Calculated properties

| crystal | symmetry | case | method | remark | surface formation energy [J/m^2] |
|---|---|---|---|---|---|
| Y5Ag | P4/mmm | (110) surface, 5.0 Å film | r2SCAN+D3(BJ)+SOC | - | 1.06 |
| Sc2Rh4ZnSn | R-3m | (10-10) surface, 3.8 Å film | hybrid DFT (HSE06) | doubtful: it includes the strain energy of another functional's geometry | 1.91 |
| (100) tetragonal Al1 N1 Ti1 surface | I-4m2, No. 119 | 8.3 Å film | optB86b-vdW | doubtful: it includes the strain energy of another functional's geometry | 1.31 |
| (11-20) trigonal C4 Hf2 Si1 Ti1 surface | P3m1, No. 156 | 5.1 Å film | hybrid DFT (HSE06) | - | 1.82 |
| (100) tetragonal Hf1 N2 O1 Zr1 surface | I4mm, No. 107 | 8.0 Å film | DFT (PBEsol) | - | 1.16 |
| (11-20) trigonal Hf1 N1 Zr1 surface | P3m1, No. 156 | 14.5 Å film | BLYP | doubtful: it includes the strain energy of another functional's geometry | 1.56 |
| Pd6Ge2S | P-62m | (10-10) surface, 17.9 Å film | hybrid DFT (HSE06) | doubtful: it includes the strain energy of another functional's geometry | 1.30 |
| wurtzite CdSe | P63mc | (10-10) surface, 7.5 Å film | DFT (r2SCAN) | - | 0.32 |
| (11-20) rhombohedral Al2 As3 Ga3 N2 surface | R3m, No. 160 | 7.3 Å film | HSE03 | doubtful: it includes the strain energy of another functional's geometry | 0.09 |
| (111) cubic Ag3 In8 Zn1 surface | Pm-3m, No. 221 | 3.8 Å film | PET-OMat-S (machine-learned potential) | - | 0.39 |
| AlTiSiN | P63mc | (11-20) surface, 4.2 Å film | DFT (r2SCAN) | doubtful: the cells may differ in a second way, such as a distortion that only some of them made, so their differences needn't come from the stated change | 0.88 |
| YZr2N3 | I4/mmm | (001) surface, 7.0 Å film | optB86b-vdW | doubtful: it includes the strain energy of another functional's geometry | 1.93 |
| (010) monoclinic Ga2 O7 V2 surface | C2/m, No. 12 | 4.3 Å film | DFT (PBEsol) | - | 1.04 |
| (100) tetragonal Ru1 Si3 Th1 surface | I4mm, No. 107 | 6.3 Å film | DFT (PBEsol) | - | 1.66 |
| (100) monoclinic Sn2 Te5 surface | C2/m, No. 12 | 11.7 Å film | hybrid DFT (HSE06) | - | 0.05 |
| (110) tetragonal Co1 Pt2 surface | I4<sub>1</sub>/amd, No. 141 | 4.0 Å film | PET-OMat-S (machine-learned potential) | - | 2.07 |
| (110) monoclinic Hf1 Mg2 O4 surface | C2/m, No. 12 | 12.6 Å film | MACE-MPA-0 (machine-learned potential) | - | 1.30 |
| (110) monoclinic Ba2 Bi2 S5 surface | C2/m, No. 12 | 9.7 Å film | MACE-MPA-0 (machine-learned potential) | - | 0.35 |
| (001) tetragonal Ag1 Ho1 Te2 surface | P-42<sub>1</sub>m, No. 113 | 9.3 Å film | MACE-MPA-0 (machine-learned potential) | - | 0.30 |
| (100) triclinic ordered In<sub>0.5</sub>Al<sub>0.5</sub>Se surface | P-1, No. 2 | 9.9 Å film | PET-MAD-S 1.6 (machine-learned potential) | - | 0.44 |
| (10-10) hexagonal Pd2 Sc3 Zn3 surface | P-62m, No. 189 | 11.9 Å film | hybrid DFT (HSE06) | doubtful: it includes the strain energy of another functional's geometry | 1.60 |
| Zr3MoAl2N2 | P3m1 | (11-20) surface, 4.8 Å film | PET-OMat-S (machine-learned potential) | - | 1.74 |
| (110) tetragonal Au5 Ta1 surface | P4/mmm, No. 123 | 4.1 Å film | DFT-LDA | doubtful: it includes the strain energy of another functional's geometry | 2.05 |
| (100) monoclinic Bi3 Sb2 Te2 surface | C2/m, No. 12 | 14.4 Å film | PET-MAD-S 1.6 (machine-learned potential) | - | 0.14 |
| (110) cubic Bi1 Ir1 Sc1 surface | F-43m, No. 216 | 4.5 Å film | vdW-DF3-opt1 | doubtful: it includes the strain energy of another functional's geometry | 1.18 |
| NiSb2O6 | P42/mnm | (100) surface, 7.0 Å film | hybrid DFT (HSE06) | - | 1.33 |
| (001) orthorhombic Au5 Cu6 Pt1 surface | Immm, No. 71 | 17.7 Å film | DFT (PBEsol) | - | 1.50 |
| (110) tetragonal Mo1 Pd8 surface | I4/mmm, No. 139 | 17.4 Å film | DFT (PBEsol) | - | 1.76 |
| (11-20) rhombohedral Pd1 Rh2 Ru1 surface | R-3m, No. 166 | 6.7 Å film | DFT (r2SCAN) | - | 2.50 |
| (10-10) hexagonal Po1 Ti1 surface | P6<sub>3</sub>/mmc, No. 194 | 6.4 Å film | DFT (r2SCAN) | - | 0.00 |
| (100) tetragonal Au1 Cu1 Si2 Sr1 surface | I-4m2, No. 119 | 6.4 Å film | PET-OMAD-S (machine-learned potential) | - | 1.03 |
| (100) tetragonal I5 K2 Mn1 surface | I4mm, No. 107 | 4.2 Å film | SevenNet-l3i5 (machine-learned potential) | - | 0.05 |